First-principles data

According to r²SCAN, Mg-doped Σ3 (112)[11̄0] symmetric tilt grain boundary of fcc Rh (substituted for the most compressed Rh atom, one solute atom per 0.71 nm² of grain boundary) (remark: this method missed its lab check) has an energy of the segregated solute minus that of the solute on a substitutional site in bulk Rh of 0.11 eV.